Calculated properties

Crystal; Symmetry; System; Theory; Remark; Substitution energy E_sub [eV]
melilite-type Ca2CoSi2O7; -; Na replacing Ca (Na_Ca), 1/8 substitution; r²SCAN; -; 3.15
CuAu-ordered CuAlSe2; P-4m2; Ni substituting for Cu, 1 in 8; vdW-DF2; doubtful: it includes the strain energy of another functional's geometry; 0.55
CrFeIr2; Pmm2; Mn substituting for Cr, 1 in 8; r²SCAN; doubtful: the cells may be in different spin or electronic states, so their differences needn't come from the stated change; -6.53
Al4 As3 In1 P2; Imm2; Sn replacing Al (Sn_Al) (site 1 of 4), 1/12 substitution; mBEEF; doubtful: it includes the strain energy of another functional's geometry; 2.41
In1 Ni1 Y1; P31m; Hf replacing Y (Hf_Y), 1/9 substitution; r²SCAN; -; 0.44
Co1 Ta1 Te2; P21/c; P replacing Te (P_Te) (5-fold site), 1/16 substitution; HSE06+D3(BJ); doubtful: the run may have ended in a false, metastable or unconverged electronic or spin state; 0.16
Sb2 Sc3 Te1; C2/m; As replacing Sb (As_Sb), 1/10 substitution; HSE06; -; -0.86
As4 Ga3 In1; P3m1; Si replacing In (Si_In), 1/4 substitution; PET-OMAD-S (machine-learned potential); -; 0.26
ZrZnInAl; Pmmm; Au substituting for Zn, 1 in 8; HSE06; -; -0.50
SnGe2Si7; Imm2; Co substituting for Si (site 4 of 7), 1 in 35; LDA; doubtful: it includes the strain energy of another functional's geometry; 1.44
Ir1 O6 Sr4; R-3c; Sn replacing Ir (Sn_Ir), 1/4 substitution; optB88-vdW; doubtful: it includes the strain energy of another functional's geometry; -2.36
O6 Sc1 Y3; R-3; Ga replacing Sc (Ga_Sc) (site 1 of 2), 1/4 substitution; r²SCAN; -; 4.47